Q: What does DFT-r2SCAN give for a Mn atom occupying a Hf lattice site in cubic Hf3N4 (substituted fraction x = 1/12) (remark: doubtful: the moment doesn't fit the electron count, so bands are partly filled on this k-mesh)?
A: The net spin magnetisation per cell is 3.942 μ_B and the highest spin magnetic moment among all atomic sites is 3.495 μ_B.

Q: What does MACE-MPA-0 (machine-learned potential) give for Y2Ge2O7 [C2/m]?
A: The formation enthalpy is -2.77 eV per atom.

Q: What does BEEF-vdW give for a neutral In vacancy (site 2 of 2) in In3AlN2P2 [Pmm2] (32-atom cell)?
A: The near-Fermi-level density of states (DOS, window half-width ≈ 0.4 eV) is 0.324 states/eV per atom.

Task: estimate the r2SCAN+SOC result for NbAsTe [C2/m].
Answer: near-Fermi-level density of states (DOS, window half-width ≈ 0.4 eV) 0.579 states/eV per atom

Q: What does DFT-PBEsol give for Y4TeSSe4 [Cm]?
A: The conduction-band effective mass is 0.35 m₀.

Q: What does DFT (LDA) give for Ni3Sn-type InNi3?
A: The net magnetization is 0.09 μB per atom.

Task: estimate the SevenNet-0 (machine-learned potential) result for a neutral interstitial O atom in Rh3Y7 [P63mc, No. 186] (supercell of 40 atoms, under yttrium-rich conditions).
Answer: formation enthalpy -4.25 eV

Q: What does DFT-HSE06 give for Re substituting for Mo (8-fold site) in a sheet of MoSTe (1 in 12)?
A: The work function φ is 4.48 eV.

Task: estimate the r2SCAN+rVV10 result for a neutral Co antisite on the Ir site in Co2IrSc4 [R-3m, No. 166] (periodic cell with 28 atoms).
Answer: near-Fermi-level density of states (DOS, window half-width ≈ 0.4 eV) 0.636 states/eV per atom

Q: What does DFT-PBEsol give for a neutral Hf-on-Pt antisite (site 3 of 4) in Hf2Pt9Bi [P4/mmm] (24-atom cell, from the pure elements)?
A: The formation enthalpy is 0.64 eV.

Task: estimate the DFT-r2SCAN result for W substituting for Ti (next to 8 Al and 4 Ti) in Ti3AgAl4 [P2/m] (8.33% W).
Answer: a 4.923 Å, b lattice parameter 2.826 Å, c-axis length 9.407 Å, ⟨d⟩ from the doped site to its 12 NNs 2.805 Å and change in average atomic volume -0.512 %

Q: What does DD-r2SCANH give for Zn7CdS8 [Pm, No. 6]?
A: The calculated widest band gap in the vicinity of the Fermi level is 3.691 eV and the calculated occupied-unoccupied gap is 3.691 eV.